a photodiode's simulation (drift-diffusion, with HSE06's gap and AMSET on r²SCAN's bands) predicts that CsMg4Sb2P (P4/mmm, No. 123) has a photodiode cut-off frequency of 3.11 GHz, an efficiency-bandwidth product of 3.11 GHz, a photodiode saturation current density of 201.1 A/cm² and a quantum efficiency at a wavelength of 355 nm of 100 %.